With vdW-DF2, we obtain for Hf1 Se6 Sn1 Zr1 (space group R-3, #148) (ordered R-3 structure with 100% unlike-atom pairs) (remark: doubtful: the gap is so narrow that the bands may be crossed or inverted) a computed E<sub>g</sub> of 0.12 eV.
Measurements on unstrained Ni3Fe (Cu3Au type, Pm-3m) find an ordered moment of 2.97 μB (for Fe, ordered, neutron diffraction). With MS2, we obtain for L12 Ni<sub>3</sub>Fe (under biaxial strain of +4.5% in the (111) plane) (remark: doubtful: the run may have ended in a false, metastable or unconverged electronic or spin state) an average DOS within approximately ±0.2 eV of the Fermi level of 0.527 states/eV per atom, an average Fermi velocity of 4.288 10⁵ m/s, a spin polarization around the Fermi energy of -44.68 % and a maximum spin magnetic moment on a single atom of 3.096 μB.
With HSE06, we obtain for LiSb3O4Br2 (space group Amm2) (+2% biaxial strain in the (100) plane) a volume of 18.3 Å^3/atom.
Calculations on C2 Cu1 Sc2 (space group C2/m, #12) with r2SCAN yield a volume of 13.8 Å^3/atom.
With PBEsol, we obtain for Rb2AgCuTe2 (space group P-6m2) a volume of 31.9 Å^3/atom.
With HSE06, we obtain for RePd2Co (space group I4/mmm) an average DOS within approximately ±0.2 eV of the Fermi level of 0.561 states/eV per atom and an average Fermi velocity of 5.091 10⁵ m/s.
As measured, SiS2 (Ibam) has a formation enthalpy of -250.6 kJ/mol (298 K). With r2SCAN+D4, we obtain for CdI2-type SiS2 (space group P-3m1) a formation energy from the elements of -0.71 eV per atom.
Calculations on TiSnS2Se2 (space group P-3m1) with vdW-DF-cx yield a computed E<sub>g</sub> of 0.15 eV.
Calculations on Mg5 Sr1 Te6 (space group C2/m, #12) with AM05 yield a computed E<sub>g</sub> of 0.93 eV.
Calculations on Co4Pd (space group R-3m) (no spin) with LDA (remark: doubtful: it includes the strain energy of another functional's geometry) yield an energy relative to the ferromagnetically initialized state of 199.1 meV per Co atom.
With LDA, we obtain for Bi6 O8 S1 (space group R-3, #148) a hole effective mass (harmonic mean over directions) of 1.702 mₑ.
Calculations on H8 Si1 (space group I-4m2, #119) with GW (G0W0 from r2SCAN) yield a computed min. direct gap of 11.59 eV.
Calculations on C2 Ge3 Zn1 (space group P3m1, #156) with PET-MAD-S 1.6 (machine-learned potential) yield a Hill shear modulus of 38.46 GPa, a Hill Young's modulus E<sub>H</sub> of 101.8 GPa, an elastic stiffness constant C<sub>11</sub> of 144.8 GPa, an elastic stiffness constant C<sub>12</sub> of 72.20 GPa, an elastic stiffness constant C<sub>13</sub> of 64.98 GPa and an elastic stiffness constant C<sub>33</sub> of 170.4 GPa.
With HSE06, we obtain for Ag1 Cl6 Cs2 Ir1 (space group Fm-3m, #225) a formation energy from the elements of -1.26 eV per atom.
Calculations on Au2 Ca1 Ge1 S2 Se2 (space group P2<sub>1</sub>2<sub>1</sub>2, #18) with r2SCAN yield a volume of 24.9 Å^3/atom.
Calculations on Bi1 In2 La1 O6 (space group Pmn2<sub>1</sub>, #31) (under biaxial strain of +1% in the (010) plane) with r2SCAN yield a strong-absorption onset (α = 10 μm⁻¹) of 3.789 eV, a power reflection coefficient at 589 nm of 16.36 %, a n at 589 nm of 2.358, an optical constant k at λ = 589 nm of 0.000, a n at 193 nm of 2.208 and an optical constant k at λ = 193 nm of 1.357.
With r2SCAN, we obtain for Fe3Co4Pt3 (space group P3m1) an average DOS within approximately ±0.2 eV of the Fermi level of 0.656 states/eV per atom, a spin polarization around the Fermi energy of -54.43 % and a maximum spin magnetic moment on a single atom of 3.019 μB.
Calculations on Ga1 In1 Li1 Na1 S4 (space group P1, #1) with MACE-MPA-0 (machine-learned potential) yield an incompressibility of 30 GPa.
With SevenNet-0 (machine-learned potential), we obtain for Ge1 Ni3 Pd1 Si3 (space group R3, #146) (remark: without LO-TO splitting) a maximum zone-center phonon frequency (no LO-TO splitting) of 319 1/cm.
Calculations on Ca2 O6 Sr1 U1 (space group R-3, #148) with PBEsol+U+D4 yield a computed E<sub>g</sub> of 3.46 eV.
With PBEsol, we obtain for Al6 Pt5 (space group Immm, #71) a volume of 15.0 Å^3/atom.
With PET-OMat-S (machine-learned potential), we obtain for Mn2 Ti7 (space group C2/m, #12) a volume of 15.5 Å^3/atom.
Calculations on C2 Se2 Sn1 Ti3 (space group P3m1, #156) (at p = 2 GPa) with r2SCAN yield an average DOS within approximately ±0.2 eV of the Fermi level of 0.371 states/eV per atom.
With HSE06+D3(BJ), we obtain for C2N2O6S2 (space group C2/c) (at 6 GPa) (remark: without LO-TO splitting) a maximum zone-center phonon frequency (no LO-TO splitting) of 1809 1/cm.
Calculations on Al6 Fe5 Mn1 (space group P4/mmm, #123) (shear strain of +3.38% between the [110] and [001] directions) with PBEsol+SOC (remark: doubtful) yield an average DOS within approximately ±0.4 eV of the Fermi level of 1.082 states/eV per atom, a maximum spin magnetic moment on a single atom of 2.149 μB and a largest magnitude of the atomic orbital moment μ<sub>L</sub> of 0.045 μB.
Calculations on NiAs-type BaO (space group P63/mmc) (-2.4% biaxial strain in the (11-20) plane) with CHGNet 0.3.0+D3(BJ) (machine-learned potential) yield a volume of 20.6 Å^3/atom.
With r2SCAN, we obtain for Co3 Mn1 Ni2 (space group Amm2, #38) (remark: doubtful) a formation energy from the elements of 0.03 eV per atom.
Calculations on Al2 O7 Sn2 (space group C2/c, #15) with r2SCAN yield an electron effective mass m* of 0.36 mₑ.
With r2SCAN+SOC, we obtain for Hf1 Si4 Ta2 Ti1 (space group Pmmm, #47) an average DOS within approximately ±0.2 eV of the Fermi level of 0.459 states/eV per atom.
With PBEsol, we obtain for SrPdSi2 (space group Cmcm) a volume of 19.6 Å^3/atom.
With HSE06, we obtain for Ba2 O5 Y2 (space group P4/mmm, #123) an a-axis length of 4.371 Å, a lattice parameter c of 8.423 Å, a density ρ of 5.494 g cm⁻³ and a mean nearest-neighbour distance of 2.340 Å.
With optPBE-vdW, we obtain for Br6 Na2 Ru1 (space group R-3, #148) a magnetic moment per atom of 0.22 μ_B/atom.